We ran r²SCAN on the (100) surface of BaS3 [Aea2] (6.8 Å film) and found that its E_vac − E_CBM is 3.13 eV.